Q: What does transition-state theory on rev-vdW-DF2//r2SCAN+rVV10 (no better than guessing on published processes) give for the initial uptake of tetrakis(tert-butoxo)hafnium after the inhibitor acetylacetone (enol) (100 Pa; a full layer wherever it stays) on adsorbate-free W(110) against non-crystalline Si3N4 with 4.3 NH2 and 4.3 NH per square nanometre (precursor at 10 Pa) (remark: this method missed its lab check on sticking probabilities; first steps on ideal surfaces, not a film's selectivity; one patch of a glass that a learned potential made; the slab has a lower form; this approach missed its lab check on selectivity; uptake on W(110) may be too high)?
A: The lg of the substrate-to-substrate uptake rate ratio, W(110) divided by Si3N4, T = 150 °C is -31.0, the lg of the substrate-to-substrate uptake rate ratio, W(110) divided by Si3N4, T = 250 °C is -25.2 and the lg of the substrate-to-substrate uptake rate ratio, W(110) divided by Si3N4, T = 350 °C is -21.3.